Computed values

Compound & Space group & Theory & Result \\
\hline
Sc2BiSbO8 & Cmmm & mTASK & CBM effective mass 0.36 mₑ \\
La2PO2 & I4/mmm & PBEsol & cell volume per atom 20.1 Å³ per atom \\